Computed values

NbNi₂In (space group P4/mmm, no. 123) was studied in SCAN, where its N(E) within ~0.2 eV of EF equals 0.564 states/eV per atom and its ⟨vF⟩ equals 3.799 10⁵ m/s.